Simulation summary

tetragonal diplatinum silicide (I4/mmm), +1% biaxial strain in the (001) plane, other dimensions held
functional: PET-OMAD-S (machine-learned potential)
lowest zone-centre optic mode frequency (negative when imaginary): 151.6 cm-1